| Compound | Space group | Case | Method | Remark | Density of states within about 0.4 eV of the Fermi level [states/eV per atom] |
|---|---|---|---|---|---|
| Li₂AuP | P6₃/mmc | cadmium-on-lithium substitution (CdLi), 1 in every 16 substituted | r2SCAN+SOC | - | 0.120 |
| Mo₂Ta₂S₇Se | P3m1 | phosphorus-on-sulfur substitution (PS) (site 7 of 7), 1 in every 21 substituted | optB88-vdW | - | 0.355 |
| Hf₂TiN₃ | C2/m | - | r2SCAN meta-GGA | - | 0.334 |
| Hf3WSi8 | Amm2 | Zr substituting for Hf (site 2 of 2), 1 in 12 | DFT (PBEsol) | doubtful: the cells may differ in a second way, such as a distortion that only some of them made, so their differences needn't come from the stated change | 0.365 |
| Hf₂Ge | I4/mcm | neutral germanium vacancy defect (VGe), 24-site supercell | DFT (PBE) | - | 0.563 |
| PdAu | R3̄m | neutral carbon interstitial defect (Cᵢ), biaxial ε∥ = +0.75% in (0001) ({111} in cubic indices), 32 atoms/cell | DFT (PBEsol) | doubtful: the average over energy may be far from the value at the Fermi level itself, and can even change the other way | 0.549 |
| Rh₂Al₅ | P6₃/mmc | neutral rhodium vacancy defect (VRh) (9-fold site), 28-site supercell | DFT (PBEsol) | - | 0.221 |
| SrAlSi | P6̄m2 | cadmium-on-aluminum substitution (CdAl), 1 in every 8 substituted | r2SCAN meta-GGA | - | 0.352 |
| fcc rhodium | - | - | DFT (PBE) | - | 1.457 |
| TaSnS4 | - | sheet | rSCAN | - | 0.326 |
| MoP (molybdenum phosphide) | P3m1 | (0001) biaxial strain, ε∥ = -0.8% | WC | - | 0.393 |
| CuHfTiSb₃ | Pmm2 | - | DFT-LDA | - | 0.616 |